compound, space group, system, theory, remark, result
monoclinic lanthanum aluminum ruthenium oxide La₂AlRuO₆, "P2₁/c, monoclinic", -, r²SCAN, -, "largest site-resolved magnetic moment 0.60 Bohr magnetons; saturation magnetisation μ_0M_s 0.10 T; lowest energy among non-FM spin configurations, referenced to FM 4 meV per magnetic atom"
Ni2PtIrO8, Cmm2, (100) surface, r²SCAN, -, electron work function 6.9 eV
rhombohedral zirconium technetium nickel silicide Zr₆Tc₃Ni₁₃Si₇, "R3m, rhombohedral", -, r²SCAN, -, E_f -0.7 eV per atom
CuPt-ordered GaSb₀.₅As₀.₅, "R3m, rhombohedral", -, r2SCAN+rVV10, -, bulk modulus B 63 GPa
orthorhombic hafnium molybdenum cobalt silicide HfMoCo₂Si₂, "Pmn2₁, orthorhombic", -, r2SCAN+rVV10, -, volume per atom 13 Å³ per atom
V5O12, P21/c, -, r2SCAN+U, the magnetic order is undecided, magnetic moment 0.1 μB/atom
orthorhombic sodium titanium nitride NaTi₂N₃, "Cmc2₁, orthorhombic", -, r²SCAN, -, magnetic moment 0.0 μB/atom
rhombohedral Li₃Ti₇Ir₇Cu₃Ga₃Sb₄, "R3, rhombohedral", -, HSE, -, calculated direct band gap 1.37 eV